1. wurtzite gallium nitride (space group P63mc, hexagonal), Ca_Ga-Mg_Ga pair, charge 0, spin 1, about C1 symmetry, nucleus: Ga with 4 N at 1.92 to 1.96 Å, 4.02 Å from the atom with the most spin: DD-PBE0 on HSE06 geometries (remark: the isotropic part lacks core polarization) isotropic ⁶⁹Ga hyperfine coupling a -47.3 MHz, axial ⁶⁹Ga hyperfine coupling b (A∥ = a + 2b) 1.07 MHz
2. β-gallium oxide, Li_Ga center, charge +1, spin 3/2, on the Ga site with 4 O at a mean 1.84 Å, about Cs symmetry, nucleus: Ga with 4 O at 1.82 to 1.89 Å, 3.54 Å from the atom with the most spin, mean of 2 alike: HSE06 (remark: the ground state is unsure; the isotropic part lacks core polarization) isotropic ⁶⁹Ga hyperfine coupling a -25.9 MHz, axial ⁶⁹Ga hyperfine coupling b (A∥ = a + 2b) 0.41 MHz
3. zinc-blende gallium arsenide, C_As-V_As pair, charge +1, spin 1/2, about Cs symmetry, nucleus: Ga with 3 As at 2.44 to 2.45 Å, with the most spin: HSE06 (remark: this charge is never the stable one; the isotropic part lacks core polarization) isotropic ⁶⁹Ga hyperfine coupling a 656 MHz, axial ⁶⁹Ga hyperfine coupling b (A∥ = a + 2b) 65.4 MHz